{"formula": "TiS2", "case": "sheet", "xc": "DFT-PBE", "remark": "doubtful: it includes the strain energy of another functional's geometry", "formation energy [eV per atom]": -1.29}
{"formula": "monoclinic Ba1 S4 Sc2 Zr1", "sg": "C2/m", "xc": "DFT-PBE", "formation energy [eV per atom]": -1.71}
{"formula": "Nb1 Se6 Y1", "case": "2D sheet", "xc": "DFT-PBEsol", "formation energy [eV per atom]": -0.88}
{"formula": "Y3Sc2GaN6", "sg": "P3m1", "xc": "DFT-PBEsol", "remark": "doubtful: it includes the strain energy of another functional's geometry", "formation energy [eV per atom]": -1.59}
{"formula": "AuScO2", "sg": "R-3m", "xc": "DFT (LDA)", "formation energy [eV per atom]": -2.48}
{"formula": "tetragonal Pt1 Ta1 Ti1 Zn1", "sg": "P4mm", "xc": "DFT-r2SCAN", "formation energy [eV per atom]": -0.35}
{"formula": "triclinic Fe2 Mn1 Ni1 O6", "sg": "P-1", "xc": "PBE+U", "formation energy [eV per atom]": -1.51}
{"formula": "monoclinic Al1 B3 N2 P2", "sg": "Cm", "xc": "DFT (LDA)", "remark": "doubtful: it includes the strain energy of another functional's geometry", "formation energy [eV per atom]": -0.59}